Calculations on Gd2MoO6 (space group I41/acd) (at 300 K) with r2SCAN yield a κph of 2.8 W/mK, a phonon thermal conductivity of the isotopically pure crystal of 2.8 W/mK, a lattice thermal conductivity κL for 100 nm grains of 2.5 W/mK, a lattice contribution to the thermal diffusivity of 1.2 mm²/s, a CV of 2.40 MJ/(m³ K) and an anharmonic phonon line width in % of frequency (heat-capacity-weighted average) of 3.4.

Calculations on beta-Sr2SiO4 with r2SCAN yield an rms displacement u_rms of O along [100] at T = 298 K of 0.103 Å, a b-axis RMS displacement of O at 298 K of 0.094 Å and a root-mean-square displacement of oxygen along the c axis at 298 K of 0.103 Å.

Calculations on the Ge 3d XPS peak of Cu3Au-type Mn3Ge (reference: germanium, in space group 227) with r2SCAN yield a core-electron binding energy (CEBE) measured from the Fermi level of 28.81 eV, a core-level shift of -0.55 eV, an initial-state CLS of -0.21 eV and a screening correction to the initial-state core-level shift of -0.34 eV.

With HSE06 + spin-orbit coupling, we obtain for holes in half-Heusler TiNiSn (space group F-43m) a thermopower at 300 K for a doping level of 1e+18 cm⁻³ of 664 uV/K, a thermopower at 300 K for a doping level of 1e+19 cm⁻³ of 466 uV/K, a thermopower at 300 K for a doping level of 1e+20 cm⁻³ of 268 uV/K and a thermopower at 300 K for a doping level of 1e+21 cm⁻³ of 88 uV/K.

With r²SCAN+U, we obtain for Cs4Mn2PdF12 (space group I41/amd) an average on-site force constant of Cs of 38 N/m, an average on-site force constant of Mn of 430 N/m, an average on-site force constant of Pd of 330 N/m and an average on-site force constant of F of 108 N/m.

Calculations on KReO4 (space group I41/a) with r2SCAN yield a powder d_eff of 0.00 pm/V and a maximum SHG coefficient d for parallel pump and harmonic polarizations of 0.00 pm/V.

Calculations on MgCo3MnO8 (space group C2) (at 600 K) with r²SCAN+U yield a median heat-carrier MFP of 14 nm, a median group speed of heat-conducting phonon modes of 4.8 km/s and a median lifetime of heat-carrying phonons of 3.2 ps.

With r²SCAN+rVV10, we obtain for Ba2CaSe3 (space group P-3m1) an average on-site force constant of Ba of 76 N/m, an average on-site force constant of Ca of 60 N/m and an average on-site force constant of Se of 66 N/m.